Simulation summary

Crystal; Space group; Functional; Remark; Magnetization M [Bohr magnetons per atom]
Sr6CaTa4V2O21; C2; r²SCAN; -; 0.00
BeNiHfS4; P3m1; r2SCAN+rVV10; -; 0.02
Zn2BeWN4; I-4; r²SCAN; -; 0.00
Sr2Mg3O5; Pmmn; r²SCAN; -; 0.00
Rb10MoAs14O2S2I2; P1; r2SCAN+rVV10; -; 0.00
Sr3MgO4; Pnnm; r2SCAN+U; -; 0.00
NiWSiO6; P2; r2SCAN+U; -; 0.00
Co5Ni2; C2/m; r²SCAN; -; 1.51
BeMnO2; Pca21; r2SCAN+U; -; 0.00
LiZnIn3Bi4; P-43m; r2SCAN+rVV10; -; 0.00
CuGaO3; Ibca; r²SCAN; -; 0.00
Al3O4(OH); Cc; r²SCAN; -; 0.00
Ca3CTe; P4/mbm; r²SCAN; -; 0.00
MgBeAl4Si2N8; P1; r²SCAN; -; 0.00
TiCoNi2Sb4; P-3m1; r2SCAN+rVV10; the magnetic order is undecided; 0.00
Ru2Cu4Si; R-3m; r²SCAN; -; 0.06
NiCu2GaP4; Pmn21; r2SCAN+rVV10; -; 0.00
MoNi3As3; P1; r2SCAN+rVV10; -; 0.00
InO; I4/mmm; r²SCAN; -; 0.00
KLiO2; P21/m; r²SCAN; -; 0.00
Ba3CS; Pnma; r²SCAN; -; 0.00
Gd2UHfO8; Pmm2; r²SCAN; -; 0.00
Cu3Pt2AlIr6S16; I-42m; HSE; -; 0.00
NbPt3Si; P4/mmm; r²SCAN; -; 0.00